- an extra In atom in amorphous Ta75Si25, relaxed from the largest voids, mean over sites: r2SCAN meta-GGA (remark: this method missed its lab check; a learned potential made the glass; some hops don't start from their lowest state; single hops understate the barrier to diffusion) lowest single-hop migration barrier 1.20 eV, saddle-point solution energy of the lowest-barrier hop vs. bulk In 3.79 eV
- wurtzite aluminium nitride, Al-site Mo (MoAl), net spin 0 μB at charge +3 and 1 μB at charge +2: HISS + one-dimensional multiphonon theory with HSE06 coupling (remark: other routes probably dominate; the repulsion is overstated; such values missed their lab check badly, and real capture can be far faster) hole capture cross-section σp at 300 K via direct multiphonon emission, defect charge q = +2 before capture 6.9e-24 cm²
- amorphous In-Ga-Zn oxide (In:Ga:Zn = 3:1:1), O atom (bonded to 3 In and 1 Zn; 2.79 Å from the defect) at an O vacancy with one H 2.9 Å away (charge -1; as H on metal; the missing O was bonded to 2 In, 1 Ga and 1 Zn; the metals nearest to the vacant site are In at 1.4 Å, Ga at 1.7 Å, In at 2.5 Å, Zn at 2.5 Å and In at 3.6 Å): r2SCAN meta-GGA (remark: such values missed their lab check; a learned potential made the glass; metals trap two of the electrons, and in HSE06 such forms are almost never as stable as charge +1) nuclear quadrupole coupling constant C_Q of ¹⁷O 2.87 MHz, asymmetry parameter η of the electric field gradient tensor 0.42
- first transition state in the aqueous cleavage of the Ge-O bond of Ge(GeH3)(OH)2-OGeH3 (a cluster model of germanium's native oxide) by HF with H3O⁺, 3 further explicit waters, etchant at 1 mol/L, its parts already together, associative path; at this point: Ge-F forms and H transfer: ωB97M-V/SMD//B3LYP-D4 Wiberg bond order between the central Ge and the leaving O 0.57, intrinsic atomic orbital partial charge on the central germanium atom 1.33 e, IAO-derived partial atomic charge on the O being displaced -0.77 e, Wiberg index of the developing Ge···F bond 0.09